Computed values

| Crystal | Symmetry | Case | Theory | Volume [Å3/atom] |
|---|---|---|---|---|
| IrLa2O5 | I4/m, No. 87 | under an applied pressure of 5 GPa | r2SCAN | 14 |